First-principles data

Calculations on the gas-phase reaction GaH2(OEt) → GaH3 + MeCHO with PBE0-D3(BJ) (remark: not checked against measurements; the saddle lies below the separated products) yield a one-step enthalpic barrier at 298 K of 117.9 kJ/mol and a one-step entropy change on activation at 298 K and 1 bar of -8 J/(mol K). With ωB97M-V//ωB97X-D3(BJ), we obtain for the removal of one oxygen atom from an isolated SeO2F2 molecule to leave SeOF2 (remark: not checked against measurements) a ΔE_diss(0 K) of 2.03 eV. Calculations on the point defect Mg_B in c-boron arsenide (net charge -1 e) with PBEsol yield an interatomic separation r(Mg-As) for the 4 As atoms closest to Mg of 2.34 Å and a Mg–As stretching force constant for the 4 nearest As neighbors of 10.8 eV/Å². With HSE06-D3(BJ)//r²SCAN+rVV10, we obtain for the reaction O-H* + MoO2Br2 → O-MoO2Br* + HBr on methylated amorphous SiO2 as a model for SiOCH, with 2.8 Si–CH3 nm⁻² and 1.4 OH nm⁻² (1.45 nm² supercell) (remark: not checked against measurements; one patch of a glass that a learned potential made; the slab may have a lower form) a final-state energy with products adsorbed, relative to reactants at infinite separation of -0.55 eV, a net reaction energy with reactants and products at infinite separation of -0.17 eV and a byproduct desorption energy, E_des of 0.39 eV. Calculations on the reaction MoO2Cl2* + SiI3* → MoO2Cl* + SiClI3* on the Si-terminated Mo3Si(110) surface with harmonic transition-state theory on rev-vdW-DF2 (remark: this method missed its lab check on barriers; close to its periodic image, so may depend on the cell's size; further bonds break past the saddle) yield a lg(kf/s⁻¹) at 200 °C, site-normalised, unit coverages of 4.3, a lg(kf/s⁻¹) at 300 °C, site-normalised, unit coverages of 5.8, a lg(kf/s⁻¹) at 400 °C, site-normalised, unit coverages of 6.9 and a log10 kb (s⁻¹ per site, unit coverages) at 300 °C of 6.2. Calculations on hexagonal Zr5Ge3 (P6_3/mcm, hexagonal) (structure optimized with r2SCAN) with PBEsol yield an areal ballistic conductance for transport normal to the (0001) plane of 0.353 ×10¹⁵ S/m², an areal ballistic conductance for transport normal to the (10-10) plane of 0.238 ×10¹⁵ S/m², an areal ballistic conductance for transport normal to the (11-20) plane of 0.240 ×10¹⁵ S/m² and an areal ballistic conductance for transport normal to the (10-11) plane of 0.329 ×10¹⁵ S/m². With r²SCAN+rVV10//rev-vdW-DF2, we obtain for the reaction Ir(MeCp)(cod)* + O* → Ir(cyclo[CCH2CH2CHCHCH2CH2CH])(MeCp)* + OH* on Ir(111) (cod: 1,5-cyclooctadiene) (remark: the same calculation in rev-vdW-DF2 missed its lab check; a lower path, on which other bonds change too, may exist) an activation energy Ea (reference: reactants adsorbed separately) of 1.12 eV. With harmonic transition-state theory on rev-vdW-DF2, we obtain for the reaction SiH2OCH(CH2N(CH3)2)(CH3)* → SiHOCH(CH2N(CH3)2)(CH3)* + H* on Ni/Si-terminated NiSi(010) (axes b < a < c) (remark: this method missed its lab check on barriers; further bonds break past the saddle) a log10 of the forward rate constant in s⁻¹ at 200 °C of 10.5, a log10 of the forward rate constant in s⁻¹ at 300 °C of 11.0, a log10 of the forward rate constant in s⁻¹ at 400 °C of 11.4 and a log10 kb (s⁻¹ per site, unit coverages) at 300 °C of 7.1. Calculations on orthorhombic MoZrSi (Pnma, orthorhombic) (r²SCAN geometry, b < a < c setting) with PBEsol yield an areal ballistic conductance for transport normal to the (001) plane of 0.370 ×10¹⁵ S/m², an areal ballistic conductance for transport normal to the (100) plane of 0.416 ×10¹⁵ S/m², an areal ballistic conductance for transport normal to the (010) plane of 0.335 ×10¹⁵ S/m², an areal ballistic conductance for transport normal to the (110) plane of 0.350 ×10¹⁵ S/m², an areal ballistic conductance for transport normal to the (101) plane of 0.396 ×10¹⁵ S/m² and an areal ballistic conductance for transport normal to the (011) plane of 0.333 ×10¹⁵ S/m². With rev-vdW-DF2, we obtain for H2 adsorbed on Ru(0001) precovered with 1.3 dmbd per nm² (1.59 nm² cell, dmbd: 2,3-dimethylbutadiene) (remark: this method missed its lab check on clean surfaces; it may split as it lands; the clean surface's cell may differ in width) an adsorption energy relative to that on the clean surface (positive = destabilized) of 0.05 eV. Calculations on the elementary step CH2CHNH2* + * → CHCHNH2* + H* on NiSi2(111) with Si termination with rev-vdW-DF2 (remark: not checked against measurements) yield a ΔE_rxn (species adsorbed separately) of 0.12 eV. With r2SCAN, we obtain for a Zn atom (bonded to 4 O; 3.16 Å from the defect) at an O vacancy holding one H (charge -1; as H on metal; the missing O was bonded to 2 In and 2 Zn; nearest metals Zn at 2.0 Å, Zn at 2.1 Å, In at 2.1 Å, In at 2.3 Å and In at 3.7 Å) in amorphous 5:1:6 indium-gallium-zinc oxide (remark: not checked against measurements; a learned potential made the glass; metals trap two of the electrons, and in HSE06 such forms are almost never as stable as charge +1; includes a lasting rearrangement of the glass; without the cell's charged background, about 0.2 eV higher per unit of positive charge; with the core hole its sign may differ) an initial-state Zn 1s binding energy relative to the average for zinc in the defect-free film of 0.38 eV and a Zn 1s BE shift (initial state only, same atom, defective minus pristine) of 0.04 eV. With r²SCAN-D4//PBE0-D3(BJ), we obtain for the gas-phase reaction [ZnHBr]2 → 2 ZnHBr (remark: not checked against measurements) a Δ_dissH(298 K) of 73.4 kJ/mol. Calculations on gaseous SiOF(OH)⁺ (doublet, cation of: fluoro(hydroxo)oxosilicon) with ωB97X-D3(BJ) yield a spin population (Hirshfeld) of the fluorine atom of 0.01 and a Hirshfeld Nα − Nβ for the hydroxo ligand of 0.01. With r²SCAN+rVV10, we obtain for a zero-bias MIM junction of FE Hf0.5Zr0.5O2(111) (Pca2_1) with Ru(0001) on both sides (6 cation planes thick, ordered alloy, hcp Ru strained to fit the film, abrupt single-domain model, polarization counted from cubic fluorite, with Ta in place of all the outermost cations and 1/2 O added for each outermost cation at its top interface, polarized away from the top interface) (remark: not checked against measurements) a change in the top electron barrier on going from the stoichiometric to the off-stoichiometric interface of -0.62 eV. With DD-r²SCAN, we obtain for a nearest-neighbor C_O–Mg_Hf pair in o-hafnia (Pca2_1, orthorhombic) (ground-state configuration in each charge state) (remark: not checked against measurements) an Ω_rel for q = +4 with EF at the valence-band maximum of 5.9 Å3, a relaxation volume at charge +4, Fermi level at the bottom of the conduction band of 13.1 Å3, a slope of defect formation energy vs. (001) biaxial tensile strain, charge state +4, Fermi level at VBM of -171 meV/% and a slope of defect formation energy vs. tensile strain, uniaxial stress along [100], charge +4, Fermi level at the valence band edge of -108 meV/%. Calculations on the gas-phase dissociative ionization e⁻ + WSCl4 → WSCl3 + Cl⁺ + 2 e⁻ with CCSD(T)//ωB97X-D3(BJ) (remark: not checked against measurements; some of this molecule's thresholds have a large triples correction) yield a thermochemical onset at 0 K of 15.79 eV. With LC-ωPBE-D3(BJ)/SMD//B3LYP-D4 with no outer waters, we obtain for the aqueous conversion of [Zn(C2H2N3)(H2O)5]⁺ (octahedral, singlet, ligand bound by 1 ring N) to [Zn(C2H3N3)(OH)(H2O)3]⁺ (trigonal bipyramidal, singlet, ligand bound by 1 ring N, protonated at ring N) (balanced by liquid water; ligand, in any protonation state: 1,2,3-triazole) (remark: not checked against measurements) a standard Gibbs free energy change at 25 °C of 7.2 kJ/mol. Calculations on gaseous Ir(SiH3)⁻ (doublet, anion of: (silyl)iridium) with ωB97X-D3(BJ) yield a distance between Ir and Si of 2.208 Å. Calculations on Y-O bond breaking by HF2⁻(aq) in Y2O3 modeled as an YCl2(H2O)-OY(OH)2(H2O) cluster (with 3 extra explicit water molecules and 1 M etchant, route where the new group first attaches to the metal) with ωB97M-V/C-PCM//B3LYP-D4 (remark: this method missed its lab check; includes the metal's uptake of water; the metal may hold too few waters; forms with a further bridge, which can be much lower, were left out) yield a reactant-complex free energy at 25 °C, referenced to the free reactants of -159.9 kJ/mol, a Gibbs free energy change at 25 °C from the separated reactants to transition state 1 (Y-F bond-forming step) of -148.4 kJ/mol, a relative Gibbs energy of intermediate 1 (bond intact, new group other than H2O on the metal center, 25 °C, separated reactants = 0) of -224.6 kJ/mol, a free energy of the second transition state (formation of the Y–F bond) relative to the isolated reactants at 25 °C of -165.5 kJ/mol, a G(INT2) − G(separated reactants) at 25 °C (bond intact, new non-aqua ligand on the metal) of -251.9 kJ/mol and a G(TS3, 2 H transfers) − ΣG(isolated reactants) at 25 °C of -200.9 kJ/mol. With rev-vdW-DF2//r²SCAN+rVV10, we obtain for the reaction [C5H14NSi]* + HfCl4 → Cl* + [C5H14NSi]HfCl3* at a full inhibitor layer of (dimethylamino)trimethylsilane (bound by SiMe3(NMe2) → SiC5H14N* + ½ H2; 2.0 per nm²) on bare molybdenum(110) (1.54 nm² supercell) (remark: not checked against measurements) a ΔE‡ relative to the separated reactants of 0.57 eV, an Ea from the adsorbed state of 0.94 eV and a final-state energy with products adsorbed, relative to reactants at infinite separation of 0.12 eV. With LAK on r²SCAN geometries, we obtain for an O atom (bonded to 1 In, 1 Ga and 2 Zn; 3.23 Å from the defect) at an O vacancy (charge +2; the missing O was bonded to 2 In and 2 Zn; nearest metals Zn at 1.6 Å, Zn at 1.9 Å, In at 2.5 Å, In at 2.6 Å and Ga at 3.0 Å) in amorphous InGaZnO4 (cooled at 270 K/ps) (remark: such values missed their lab check; a learned potential made the glass; includes a lasting rearrangement of the glass) a ¹⁷O quadrupole coupling constant (C_Q) of -1.28 MHz. With r2SCAN, we obtain for a Mo atom (bonded to 10 Mo at 2.63 to 3.14 Å and 2 Al at 2.88 to 3.00 Å; in the electrode's outer plane) in a stack of amorphous Al2O3 MIM capacitor with Mo(110) electrodes (remark: one small model of the interface; the stack has a lower, rebuilt form) a topological (Bader) charge of Mo in the ground state of -0.04 e. With harmonic transition-state theory on rev-vdW-DF2, we obtain for the reaction Ta(CH3)3Cl* + AlH(CH3)2Cl* → Ta(CH3)4Cl* + AlH(CH3)Cl* on the Al-terminated Al3Ta(110) surface (remark: this method missed its lab check on barriers; close to its periodic image, so may depend on the cell's size) a lg(kf/s⁻¹) at 200 °C, site-normalised, unit coverages of -9.7, a lg(kf/s⁻¹) at 300 °C, site-normalised, unit coverages of -6.1, a lg(kf/s⁻¹) at 400 °C, site-normalised, unit coverages of -3.5 and a log10 kb (s⁻¹ per site, unit coverages) at 300 °C of 1.0.